Crystal; Case; Method; Remark; Result
gas-phase reaction Si(nPr)Cl3 → Si(nPr)Cl2 + Cl; -; a collision-limit estimate on r²SCAN-D4//PBE0-D3(BJ); not checked against measurements; "log10 k∞ (s⁻¹), upper bound, 200 °C -32.9; log10 k∞ (s⁻¹), upper bound, 300 °C -24.2; log10 k∞ (s⁻¹), upper bound, 400 °C -18.0"
amorphous SiO2 with 4.1 OH per nm²; "Cl atom (bonded to Al; accepting an H bond from O) of intact adsorbed AlMe2Cl, coverage 0.69 per nm²"; HSE06 ΔSCF on r²SCAN+rVV10 geometries; "its lab check passed, but had no case like this; one small patch, and a learned potential made the glass; the surface is metastable, as it has a lower form"; Cl 2p3/2 core-electron binding energy (CEBE) from the adsorbate-free substrate's vacuum level on a scale anchored to one measured line 204.26 eV
chlorine-terminated m-HfO2(-111) with a Cl surface density of 9.2 nm⁻²; reaction Hf* + 4 Cl* + 2 Hdmae(g) → Hf vacancy + HfCl2(dmae)2(g) + 2 HCl(g) (dmae = 2-dimethylaminoethoxide) at a top Hf atom (originally bonded to 4 O and 3 Cl), 1.31 nm² cell; HSE06-D3(BJ)//r²SCAN+rVV10; "r2SCAN+rVV10 missed its lab check on which materials etch; includes the strain of a crowded layer; may include a rearrangement of the surface"; ΔE_overall per atom removed 1.25 eV
reactant complex of the gas-phase reaction RuO4 + SiF(OSiH3)3 → RuO3(OSi(OSiH3)3)F; "singlet; second reactant: a molecular model of a fluoride; surface modeled: silica"; r²SCAN-D4//ωB97X-D3(BJ); not checked against measurements; relative enthalpy ΔH at 298 K (isolated reactants taken as zero) -20.2 kJ/mol